## α-cristobalite SiO<sub>2</sub>(101) with 4.9 × 10¹⁴ NH<sub>2</sub> cm⁻², etch step (*O)SiF3 + HF(g) + HF(g) → *OH + HF(g) + SiF4(g) (HF breaking the last Si-O back bond, with a second HF as the proton's relay; once the site has reacted with 2 HF), cell area 1.63 nm²
r2SCAN+rVV10 results
remark: this method missed its lab check on barriers; a higher saddle may lie on the way; a lower path may exist; a proton is already shared or passed in the adsorbed state; other bonds change too; the surface is metastable, as it has a lower form
activation barrier (from the adsorbed state): 1.82 eV

## Ge(111) surface with each topmost Ge atom bonded to one H atom, etch step (*Ge)GeCl3 → *GeCl + GeCl2(g) (GeCl2 leaving; once the site has reacted with 2 HCl), cell area 1.25 nm²
HSE06-D3(BJ)//r2SCAN+rVV10 with a ωB97M-V cluster correction results
remark: r2SCAN+rVV10 missed its lab check on barriers
activation barrier: 0.94 eV
overall barrier (largest rise from any state to a later one, desorption included): 0.94 eV